DFT results

DFT-PBEsol predicts that La4PdSeSO (P-1) has an average distance between O and its 6 nearest neighbours of 2.699 Å. DFT-r2SCAN gives Ti5O (C2/c, No. 15) an average distance between O and its 6 nearest neighbours of 2.073 Å.